Calculated properties

Within phonons alone in r2SCAN, at 300 K, LiIrPtAl (F-43m) is found to have an electronic mean free path ℓ at room temperature calculated with r²SCAN of 43.6 nm.